First-principles data

Within r2SCAN+rVV10, ZnEt2 adsorbed on fluorinated bixbyite Y2O3(111), with 3.1 bridging F per nm² (adsorbed without dissociation, 0.52/nm²) is found to have a shortest interfacial C-Y bond, adsorbate C to substrate Y of 2.86 Å, a shortest interfacial Zn-O bond, adsorbate Zn to substrate O of 2.08 Å and a largest-magnitude change in Zn-C bond length on adsorption (signed) of 0.073 Å.